First-principles data

## ordered As<sub>2</sub>Te<sub>1.5</sub>Se<sub>1.5</sub>, free-standing 2D crystal
RPBE+D3 results
remark: doubtful: it includes the strain energy of another functional's geometry
energy of mixing from As2Se3 and As2Te3 as such sheets: 4.409 meV/atom